Formula & Space group & Functional & Energy relative to the composition-weighted average of BaSb$_2$Al$_2$O$_7$ and BaSb$_2$Ga$_2$O$_7$ in their R32 forms [meV atom⁻¹] \\
\hline
BaSb$_2$AlGaO$_7$ & R3 & HSE06 & -0.020 \\